1. ScSbS₃ [P2₁/m]: AMSET (on r²SCAN's bands) photodiode electron mobility μn 27.2 cm²/(V s), mobility μp of holes in the photodiode material 47.1 cm²/(V s)